Simulation summary

We ran DD-RSH-CAM on a Pt_Sb center in tellurantimony (Sb₂Te₃) (remark: a further charge may be stable; this method missed its lab check) and found that its maximum stable charge state, q_max is 0.00 e and its lowest stable charge state q is -1 e.
When a V_O–H complex near the interface of Al₂O₃ with As-terminated In₀.₅Ga₀.₅As(001) (5.2 Å deep in a-Al₂O₃ from interface 1 (top As-terminated (001) surface of In₀.₅Ga₀.₅As)) is calculated with TASK (remark: one site in one model; one charge is only metastable; the passivant doesn't stay bonded at the defect; includes a wider rearrangement of the stack; the same calculation in HSE06 missed its lab check), the E(+3/+1) − EV, with EV of In₀.₅Ga₀.₅As is -0.56 eV.